Simulation summary

## a shorted capacitor of wurtzite Al0.67Sc0.33N (0001) between Ti-ended TiC(111) electrodes, 8 cation planes thick, ordered alloy with zigzag chains of the rarer cation, rock-salt TiC strained to fit the film, abrupt single-domain model
LDA on r2SCAN+rVV10 geometries results
remark: the same calculation in HSE06 missed its lab check; the electrode is strained by up to 7.1%; a band edge is near the Fermi level in r2SCAN+rVV10, so carriers may spill into the film
electron barrier Φ_e at the interface with negative bound polarization charge: 0.45 eV
n-type SBH (polarization into the interface): 0.09 eV
Φ_p (P pointing away from the interface): 2.22 eV
hole injection barrier at the electrode to which the polarization points: 2.58 eV

## one Nb atom on free-standing pristine monolayer GaSe, at its deepest site
r2SCAN+rVV10 results
perpendicular distance from the mid-plane of the sheet: 0.00 Å
Nb Bader charge: 0.71 e
m_Hirshfeld(Nb): 0.61 Bohr magnetons
total magnetic moment: 1 Bohr magnetons
shortest Nb–Ga distance d_min: 2.59 Å
shortest Nb–Se distance d_min: 2.96 Å